Simulation summary

orthorhombic In₂Al₅Sb₇ in Imm2, #44, point defect Sn_Sb (site 1 of 4), 1 in every 14 substituted by r2SCAN => theoretical largest energy gap near the Fermi level 0.648 eV, theoretical HOMO-LUMO energy gap ΔE_HL 0.000 eV